First-principles data

Compound, Symmetry, Case, Theory, Remark, Result
MoSSe, -, nanosheet, PBEsol, doubtful, CBM depth below vacuum 4.37 eV
ordered Ga0.25Al0.75As, Amm2, -1.2% biaxial strain in the (100) plane, PBEsol, -, volume per atom 22.5 A^3/atom
ordered Sc0.75In0.25N, R-3m, "+2.4% uniaxial strain along [0001], other dimensions held", PET-OMat-S (machine-learned potential), -, E_strained − E_unstrained 7.656 meV per atom; uniaxial stress σ (positive in tension) 8.544 GPa
MoW2TaSe8, Pmm2, -1% biaxial strain in the (010) plane, PBE+D3(BJ), -, volume per atom 19.8 A^3/atom
Na4PNBr2, P3m1, -, PET-MAD-S 1.6 (machine-learned potential), without LO-TO splitting, highest optical phonon frequency at Γ 1013 cm-1
NbErO4, I-4m2, -, r2SCAN, -, electronic DOS in a window of about ±0.2 eV centered on the Fermi energy 0.922 states/eV per atom; degree of spin polarisation around E_F -99.99 %; maximum local spin moment 2.932 μ_B
Ge3Si3N8, P-6, +1.5% biaxial strain in the (0001) plane, PBEsol, -, a-axis length 7.951 Å; c lattice constant 2.976 Å; ρ_calc 4.221 g/cc; average distance from each atom to its closest neighbor 1.778 Å; smallest first-neighbour distance of silicon 1.753 Å; d_max from Si to its first coordination shell 1.762 Å
Cu4AgPt, Pm, -, EAM (force field), -, volume per atom 13.1 A^3/atom